First-principles data

DFT-PBEsol run on Al3GaInP5 in Cm, neutral point defect H_i, 30-atom cell, μi = μi(pure element) finished: formation energy E_f = 1.56 eV
DFT-PBEsol run on SrCuAl2 in R-3m, Zr substituting for Sr, 1 in 8 finished: cell parameter a = 4.190 Å, c = 16.86 Å, average distance from the dopant site to its 20 nearest neighbors = 3.610 Å, lattice volume change on a per-atom basis = -4.459 %